Relaxed structures from a DFT study of CF3 adsorbed on Rh(100)

They can include metastable forms and reference structures, such as a clean host or a free molecule. Learned potentials proposed many of the starting structures, and made any amorphous part.

A slab (CF3Rh80), relaxed in rev-vdW-DF2 with the first 48 atoms held:
84
Lattice="10.7803 0 0 0 10.7803 0 0 0 22.5" pbc="T T F"
Rh 0 0 6
Rh 2.695 0 6
Rh 5.39 0 6
Rh 8.085 0 6
Rh 0 2.695 6
Rh 2.695 2.695 6
Rh 5.39 2.695 6
Rh 8.085 2.695 6
Rh 0 5.39 6
Rh 2.695 5.39 6
Rh 5.39 5.39 6
Rh 8.085 5.39 6
Rh 0 8.085 6
Rh 2.695 8.085 6
Rh 5.39 8.085 6
Rh 8.085 8.085 6
Rh 1.347 1.347 7.906
Rh 4.043 1.347 7.906
Rh 6.738 1.347 7.906
Rh 9.433 1.347 7.906
Rh 1.347 4.043 7.906
Rh 4.043 4.043 7.906
Rh 6.738 4.043 7.906
Rh 9.433 4.043 7.906
Rh 1.347 6.738 7.906
Rh 4.043 6.738 7.906
Rh 6.738 6.738 7.906
Rh 9.433 6.738 7.906
Rh 1.347 9.433 7.906
Rh 4.043 9.433 7.906
Rh 6.738 9.433 7.906
Rh 9.433 9.433 7.906
Rh 0 0 9.811
Rh 2.695 0 9.811
Rh 5.39 0 9.811
Rh 8.085 0 9.811
Rh 0 2.695 9.811
Rh 2.695 2.695 9.811
Rh 5.39 2.695 9.811
Rh 8.085 2.695 9.811
Rh 0 5.39 9.811
Rh 2.695 5.39 9.811
Rh 5.39 5.39 9.811
Rh 8.085 5.39 9.811
Rh 0 8.085 9.811
Rh 2.695 8.085 9.811
Rh 5.39 8.085 9.811
Rh 8.085 8.085 9.811
Rh 1.349 1.346 11.735
Rh 4.041 1.347 11.739
Rh 6.737 1.347 11.738
Rh 9.431 1.346 11.734
Rh 1.346 4.042 11.729
Rh 4.043 4.04 11.733
Rh 6.737 4.04 11.733
Rh 9.433 4.042 11.73
Rh 1.347 6.737 11.729
Rh 4.045 6.74 11.735
Rh 6.736 6.739 11.735
Rh 9.432 6.736 11.729
Rh 1.35 9.435 11.735
Rh 4.042 9.432 11.74
Rh 6.738 9.431 11.739
Rh 9.431 9.434 11.733
Rh 10.776 0 13.554
Rh 0 2.694 13.556
Rh 2.689 2.703 13.553
Rh 5.389 2.694 13.556
Rh 8.09 2.7 13.554
Rh 0 5.39 13.556
Rh 2.696 5.39 13.555
Rh 5.39 5.385 13.554
Rh 8.084 5.39 13.555
Rh 0 8.086 13.555
Rh 2.687 8.077 13.553
Rh 5.389 8.077 13.562
Rh 8.093 8.079 13.553
Rh 2.687 10.778 13.561
Rh 5.389 10.779 13.646
Rh 8.085 10.778 13.556
C 5.309 10.695 15.68
F 4.07 0.235 16.184
F 5.589 9.442 16.177
F 6.188 0.76 16.293

A slab (CF3Rh80), relaxed in rev-vdW-DF2 with the first 48 atoms held:
84
Lattice="10.7803 0 0 0 10.7803 0 0 0 22.5" pbc="T T F"
Rh 0 0 6
Rh 2.695 0 6
Rh 5.39 0 6
Rh 8.085 0 6
Rh 0 2.695 6
Rh 2.695 2.695 6
Rh 5.39 2.695 6
Rh 8.085 2.695 6
Rh 0 5.39 6
Rh 2.695 5.39 6
Rh 5.39 5.39 6
Rh 8.085 5.39 6
Rh 0 8.085 6
Rh 2.695 8.085 6
Rh 5.39 8.085 6
Rh 8.085 8.085 6
Rh 1.347 1.347 7.906
Rh 4.043 1.347 7.906
Rh 6.738 1.347 7.906
Rh 9.433 1.347 7.906
Rh 1.347 4.043 7.906
Rh 4.043 4.043 7.906
Rh 6.738 4.043 7.906
Rh 9.433 4.043 7.906
Rh 1.347 6.738 7.906
Rh 4.043 6.738 7.906
Rh 6.738 6.738 7.906
Rh 9.433 6.738 7.906
Rh 1.347 9.433 7.906
Rh 4.043 9.433 7.906
Rh 6.738 9.433 7.906
Rh 9.433 9.433 7.906
Rh 0 0 9.811
Rh 2.695 0 9.811
Rh 5.39 0 9.811
Rh 8.085 0 9.811
Rh 0 2.695 9.811
Rh 2.695 2.695 9.811
Rh 5.39 2.695 9.811
Rh 8.085 2.695 9.811
Rh 0 5.39 9.811
Rh 2.695 5.39 9.811
Rh 5.39 5.39 9.811
Rh 8.085 5.39 9.811
Rh 0 8.085 9.811
Rh 2.695 8.085 9.811
Rh 5.39 8.085 9.811
Rh 8.085 8.085 9.811
Rh 1.347 1.348 11.73
Rh 4.043 1.35 11.733
Rh 6.737 1.35 11.733
Rh 9.433 1.348 11.73
Rh 1.349 4.044 11.734
Rh 4.042 4.043 11.739
Rh 6.738 4.043 11.738
Rh 9.431 4.044 11.734
Rh 1.35 6.736 11.734
Rh 4.042 6.739 11.74
Rh 6.738 6.739 11.74
Rh 9.431 6.736 11.734
Rh 1.347 9.434 11.729
Rh 4.045 9.43 11.736
Rh 6.735 9.43 11.736
Rh 9.433 9.434 11.729
Rh 0 0 13.556
Rh 2.696 0 13.556
Rh 5.39 0.007 13.555
Rh 8.084 0 13.556
Rh 0 2.697 13.556
Rh 2.69 2.689 13.554
Rh 5.39 2.698 13.556
Rh 8.09 2.689 13.554
Rh -0.001 5.39 13.555
Rh 2.69 5.393 13.559
Rh 5.39 5.392 13.645
Rh 8.088 5.392 13.558
Rh 0 8.084 13.555
Rh 2.686 8.092 13.553
Rh 5.39 8.096 13.565
Rh 8.094 8.091 13.553
C 5.371 5.519 15.678
F 5.422 6.82 16.136
F 4.246 4.981 16.244
F 6.427 4.884 16.27
